First-principles data

Q: What does scalar-relativistic ωB97M-V give for an isolated pair of neutral He and Li atoms (lowest electronic state found, relative to the separate atoms) (remark: not checked against measurements)?
A: The interaction energy at a separation of 0.6 Å is 22.51 eV, the interaction energy at a separation of 0.7 Å is 13.93 eV, the interaction energy at a separation of 0.8 Å is 8.654 eV, the interaction energy at a separation of 0.9 Å is 5.414 eV, the interaction energy at a separation of 1 Å is 3.429 eV and the interaction energy at a separation of 1.1 Å is 2.217 eV.

Task: estimate the scalar-relativistic LDA result for a pair of neutral Co and Cu atoms in vacuum (lowest electronic state found, relative to the separate atoms) (remark: not checked against measurements).
Answer: interaction energy at a separation of 0.6 Å 628.1 eV, interaction energy at a separation of 0.7 Å 357.6 eV, interaction energy at a separation of 0.8 Å 214.6 eV, interaction energy at a separation of 0.9 Å 128.6 eV, interaction energy at a separation of 1 Å 76.05 eV and interaction energy at a separation of 1.1 Å 44.69 eV

Task: estimate the scalar-relativistic r2SCAN result for a pair of neutral O and Ta atoms in vacuum (lowest electronic state found, relative to the separate atoms) (remark: not checked against measurements).
Answer: interaction energy at a separation of 0.2 Å 9171.2 eV, interaction energy at a separation of 0.25 Å 5602.1 eV, interaction energy at a separation of 0.3 Å 3634.4 eV, interaction energy at a separation of 0.35 Å 2425.0 eV, interaction energy at a separation of 0.4 Å 1664.6 eV and interaction energy at a separation of 0.45 Å 1177.8 eV

Task: estimate the scalar-relativistic LDA result for a pair of neutral N and Bi atoms in vacuum (lowest electronic state found, relative to the separate atoms) (remark: not checked against measurements; lacks spin-orbit coupling, which matters here).
Answer: interaction energy at a separation of 1.4 Å 5.700 eV, interaction energy at a separation of 1.5 Å 0.791 eV, interaction energy at a separation of 1.6 Å -2.110 eV, interaction energy at a separation of 1.8 Å -4.424 eV and interaction energy at a separation of 2 Å -4.445 eV

Q: What does scalar-relativistic ωB97M-V give for a pair of neutral He and Xe atoms in vacuum (lowest electronic state found, relative to the separate atoms) (remark: the same calculation in r2SCAN missed its lab check on noble gases' repulsion below 80 eV)?
A: The interaction energy at a separation of 2.4 Å is 0.417 eV, the interaction energy at a separation of 2.6 Å is 0.201 eV, the interaction energy at a separation of 2.8 Å is 0.092 eV, the interaction energy at a separation of 3 Å is 0.039 eV and the interaction energy at a separation of 3.25 Å is 0.011 eV.

Q: What does scalar-relativistic PBE0 give for a pair of neutral C and Fe atoms in vacuum (lowest electronic state found, relative to the separate atoms) (remark: not checked against measurements)?
A: The interaction energy at a separation of 1.4 Å is -2.826 eV.

Task: estimate the scalar-relativistic PBE0 result for a pair of neutral Pd and Sb atoms in vacuum (lowest electronic state found, relative to the separate atoms) (remark: not checked against measurements).
Answer: interaction energy at a separation of 0.8 Å 651.2 eV, interaction energy at a separation of 0.9 Å 409.1 eV, interaction energy at a separation of 1 Å 263.6 eV, interaction energy at a separation of 1.1 Å 171.8 eV, interaction energy at a separation of 1.2 Å 110.6 eV and interaction energy at a separation of 1.3 Å 70.05 eV

Task: estimate the scalar-relativistic LDA result for a pair of neutral H and Pd atoms in vacuum (lowest electronic state found, relative to the separate atoms) (remark: not checked against measurements).
Answer: interaction energy at a separation of 0.25 Å 602.3 eV, interaction energy at a separation of 0.3 Å 412.1 eV, interaction energy at a separation of 0.35 Å 288.4 eV, interaction energy at a separation of 0.4 Å 204.0 eV, interaction energy at a separation of 0.45 Å 145.5 eV and interaction energy at a separation of 0.5 Å 104.7 eV

Task: estimate the scalar-relativistic LDA result for a pair of neutral B and P atoms in vacuum (lowest electronic state found, relative to the separate atoms) (remark: not checked against measurements).
Answer: interaction energy at a separation of 0.7 Å 79.79 eV, interaction energy at a separation of 0.8 Å 51.54 eV, interaction energy at a separation of 0.9 Å 33.01 eV, interaction energy at a separation of 1 Å 19.74 eV, interaction energy at a separation of 1.1 Å 10.30 eV and interaction energy at a separation of 1.2 Å 3.952 eV

Q: What does scalar-relativistic CCSD(T) give for a pair of neutral Br and Cd atoms in vacuum (lowest electronic state found, relative to the separate atoms) (remark: not checked against measurements)?
A: The interaction energy at a separation of 1 Å is 192.4 eV, the interaction energy at a separation of 1.1 Å is 121.2 eV, the interaction energy at a separation of 1.2 Å is 77.91 eV, the interaction energy at a separation of 1.3 Å is 50.77 eV, the interaction energy at a separation of 1.4 Å is 33.18 eV and the interaction energy at a separation of 1.5 Å is 21.50 eV.

Q: What does scalar-relativistic Hartree-Fock give for a pair of neutral Nb and Ba atoms in vacuum (lowest electronic state found, relative to the separate atoms) (remark: not checked against measurements)?
A: The interaction energy at a separation of 1.4 Å is 60.75 eV, the interaction energy at a separation of 1.5 Å is 41.47 eV, the interaction energy at a separation of 1.6 Å is 28.44 eV, the interaction energy at a separation of 1.8 Å is 13.37 eV, the interaction energy at a separation of 2 Å is 6.323 eV and the interaction energy at a separation of 2.2 Å is 2.945 eV.

Task: estimate the scalar-relativistic LDA result for a pair of neutral N and Os atoms in vacuum (lowest electronic state found, relative to the separate atoms) (remark: not checked against measurements; lacks spin-orbit coupling, which matters here).
Answer: interaction energy at a separation of 0.8 Å 129.8 eV, interaction energy at a separation of 0.9 Å 69.84 eV, interaction energy at a separation of 1 Å 35.79 eV, interaction energy at a separation of 1.1 Å 16.00 eV, interaction energy at a separation of 1.2 Å 4.397 eV and interaction energy at a separation of 1.3 Å -2.231 eV